## the gas-phase dissociative electron attachment e⁻ + NiCl2(NHMe2) → NiCl2⁻ + HNMe2
B2GP-PLYP-D3(BJ)//ωB97X-D3(BJ) results
remark: not checked against measurements
thermochemical reaction threshold ΔE(0 K): -1.93 eV

## gas-phase dissociative electron attachment e⁻ + Hf(NEtMe)3 → Hf(NEtMe)2 + NEtMe⁻
B2GP-PLYP-D3(BJ)//ωB97X-D3(BJ) results
remark: not checked against measurements
thermochemical reaction threshold ΔE(0 K): 3.31 eV

## gas-phase dissociative ionization e⁻ + HtBu-amd → (CH3)3CNHC(CH2)NC(CH3)3⁺ (rearranged) + H + 2 e⁻, parent molecule: N,N'-di-tert-butylacetamidine
r2SCAN-D4//ωB97X-D3(BJ) results
thermochemical reaction threshold ΔE(0 K): 9.74 eV

## gas-phase ion-pair formation e⁻ + BH2(OEt) → BH(OEt)⁺ + H⁻ + e⁻
r2SCAN-D4//ωB97X-D3(BJ) results
remark: not checked against measurements
thermochemical reaction threshold ΔE(0 K): 9.87 eV

## gas-phase DEA reaction GaH3(CO) + e⁻ → GaH2(CO)⁻ + H
CCSD(T)//ωB97X-D3(BJ) results
remark: not checked against measurements
thermochemical reaction threshold ΔE(0 K): 2.05 eV

## gas-phase dissociative ionization e⁻ + HfCl(NMe2)3 → Hf(NMe2)3⁺ + Cl + 2 e⁻
r2SCAN-D4//ωB97X-D3(BJ) results
remark: not checked against measurements
thermochemical reaction threshold ΔE(0 K): 10.89 eV

## gas-phase ion-pair formation e⁻ + GeCl2(OtBu) → GeCl(OtBu)⁺ + Cl⁻ + e⁻
PBE0-D3(BJ)//ωB97X-D3(BJ) results
remark: not checked against measurements
thermochemical reaction threshold ΔE(0 K): 7.55 eV

## gas-phase dissociative ionization e⁻ + GaMe2(OCH2CF3) → GaMe2⁺ + OCH2CF3 + 2 e⁻
r2SCAN-D4//ωB97X-D3(BJ) results
remark: not checked against measurements
thermochemical reaction threshold ΔE(0 K): 10.11 eV

## gas-phase dissociative ionization e⁻ + WO2(OiPr)2 → WO(OiPr)2 + O⁺ + 2 e⁻
PBE0-D3(BJ)//ωB97X-D3(BJ) results
remark: not checked against measurements
thermochemical reaction threshold ΔE(0 K): 20.79 eV

## the gas-phase ion-pair formation e⁻ + CdCl → Cd⁺ + Cl⁻ + e⁻
r2SCAN-D4//ωB97X-D3(BJ) results
remark: not checked against measurements
thermochemical reaction threshold ΔE(0 K): 7.41 eV

## F⁻ formation from gaseous TeOF2 by electron-induced ion-pair dissociation, leaving TeOF⁺
B2GP-PLYP-D3(BJ)//ωB97X-D3(BJ) results
remark: not checked against measurements
thermochemical reaction threshold ΔE(0 K): 9.98 eV

## dissociative ionization of gas-phase SeF6 by electron impact to give SeF5⁺ + F + 2e⁻
PBE0-D3(BJ)//ωB97X-D3(BJ) results
remark: not checked against measurements
thermochemical reaction threshold ΔE(0 K): 14.37 eV

## dissociative ionization of gas-phase TeHI by electron impact to give TeH⁺ + I + 2e⁻
PBE0-D3(BJ)//ωB97X-D3(BJ) results
remark: not checked against measurements
thermochemical reaction threshold ΔE(0 K): 10.71 eV

## the gas-phase dissociative electron attachment e⁻ + VO(OMe)2 → V(OMe)2⁻ + O
B2GP-PLYP-D3(BJ)//ωB97X-D3(BJ) results
remark: not checked against measurements; spin-contaminated
thermochemical reaction threshold ΔE(0 K): 6.19 eV

## gas-phase DEA reaction ReO2Cl + e⁻ → ReOCl + O⁻
B2GP-PLYP-D3(BJ)//ωB97X-D3(BJ) results
remark: not checked against measurements
thermochemical reaction threshold ΔE(0 K): 5.65 eV

## gas-phase ion-pair formation e⁻ + AlMe(vinyl) → AlMe⁺ + C2H3⁻ + e⁻
r2SCAN-D4//ωB97X-D3(BJ) results
remark: not checked against measurements
thermochemical reaction threshold ΔE(0 K): 9.44 eV

## gas-phase dissociative electron attachment e⁻ + Si(nPr)(OMe)3 → Si(OMe)3⁻ + nPr
r2SCAN-D4//ωB97X-D3(BJ) results
remark: not checked against measurements
thermochemical reaction threshold ΔE(0 K): 2.40 eV

## CF2⁻ + CFBr fragmentation channel in DEA to gaseous C2F3Br, parent molecule: bromotrifluoroethylene
B2GP-PLYP-D3(BJ)//ωB97X-D3(BJ) results
remark: not checked against measurements
thermochemical reaction threshold ΔE(0 K): 3.43 eV

## gas-phase ion-pair formation e⁻ + Hf(NH2)(NMe2) → Hf(NMe2)⁺ + NH2⁻ + e⁻
PBE0-D3(BJ)//ωB97X-D3(BJ) results
remark: not checked against measurements
thermochemical reaction threshold ΔE(0 K): 9.69 eV

## gas-phase DEA reaction CoOCl + e⁻ → CoO + Cl⁻
B2GP-PLYP-D3(BJ)//ωB97X-D3(BJ) results
remark: not checked against measurements; spin-contaminated
thermochemical reaction threshold ΔE(0 K): 1.20 eV

## gas-phase dissociative ionization e⁻ + Ru(allyl)Br(CO) → Ru(allyl)(CO)⁺ + Br + 2 e⁻
ωB97M-V//ωB97X-D3(BJ) results
remark: not checked against measurements
thermochemical reaction threshold ΔE(0 K): 10.26 eV

## gas-phase dissociative electron attachment e⁻ + Mo(cod)(CO)2 → Mo(cod)(CO)⁻ + CO, cod: 1,5-cyclooctadiene
B2GP-PLYP-D3(BJ)//ωB97X-D3(BJ) results
remark: not checked against measurements; spin-contaminated
thermochemical reaction threshold ΔE(0 K): 1.33 eV

## the gas-phase ion-pair formation e⁻ + RuMeF → RuF⁺ + CH3⁻ + e⁻
CCSD(T)//ωB97X-D3(BJ) results
remark: not checked against measurements
thermochemical reaction threshold ΔE(0 K): 10.73 eV

## gas-phase EI fragmentation pathway PdBr2 + e⁻ → PdBr + Br⁺ + 2e⁻
CCSD(T)//ωB97X-D3(BJ) results
remark: not checked against measurements
thermochemical reaction threshold ΔE(0 K): 13.59 eV